{"compound": "amorphous phase of In-Ga-Zn-O with 4:2:3 cation stoichiometry", "system": "O atom (neighbours Ga at 1.90 Å (which has 4 O), Ga at 1.99 Å (4 O), In at 2.19 Å (5 O), In at 2.54 Å (5 O); 2.11 Å from the defect) at an O vacancy (charge +2; the missing O was bonded to 3 In; nearest metals In at 2.3 Å, In at 2.4 Å, In at 2.7 Å, Ga at 3.0 Å and Zn at 3.1 Å)", "method": "LAK ΔSCF on r2SCAN geometries", "remark": "not checked against measurements; a learned potential made the glass; includes a lasting rearrangement of the glass; without the cell's charged background, about 0.2 eV higher per unit of positive charge", "O 1s binding energy relative to the average for oxygen in the defect-free film [eV]": 0.69}